compound & case & theory & remark & centroid of the minority-spin V d resonance in the conduction band, measured from the valence band maximum [eV] & lowest energy of the minority-spin V d-like level lying in the conduction band, measured from the valence-band maximum [eV] & E$_{top}$ of the minority-spin V d conduction-band level − E$_{VBM}$ [eV] & electron filling of the minority-spin vanadium d level within the conduction band [%] & fraction on the vanadium atom of the minority-spin V d level in the conduction band [%] \\
\hline
SiC (polytype 4H, P63mc) with 7.6×10²⁰ cm⁻³ of V impurities at 1.56% occupancy of the Si sublattice & periodic array of neutral dopants, site beside 4 C (quasi-cubic), at the undoped r2SCAN lattice, site symmetry m, no spin-orbit coupling & r2SCAN & not checked against measurements; another form is close in energy, and other methods may prefer it & 3.04 & 2.38 & 4.48 & 0.0 & 58 \\
substitutionally V-doped HfS$_{2}$ (P-3m1, 11.1% of Hf sites, 1.7×10²¹ cm⁻³) & bulk layered crystal, periodic array of neutral dopants, at the undoped r2SCAN+rVV10 lattice, no spin-orbit coupling & TASK on r²SCAN+rVV10 geometries & not checked against measurements & 2.43 & 1.68 & 3.63 & 0.0 & 57 \\
3C-SiC (F-43m) with V on 3.12% of the C sites (1.5×10²¹ cm⁻³) & periodic array of neutral dopants, at the undoped r2SCAN lattice, site symmetry 3m, no spin-orbit coupling & TASK on r²SCAN geometries & not checked against measurements; the valence band edge is ill-defined & 4.01 & 2.30 & 5.86 & 0.0 & 37 \\